First-principles data

| Crystal | Case | Method | Imaginary frequency magnitude [1/cm] | r(Mo–Si) for the extra bond linking the two reactants [Å] | Mo-Si Mayer bond order (extra bond between the reactants) | net charge of the first reactant fragment from Hirshfeld population analysis [e] | sum of atomic spin populations over the first reactant |
|---|---|---|---|---|---|---|---|
| MoO2F2 + SiH3 → MoO2F + SiH3F TS (abstraction, gas phase) | reaction path with 2S+1 = 2 | ωB97X-D3(BJ) | 140 | 2.72 | 0.49 | -0.19 | 0.58 |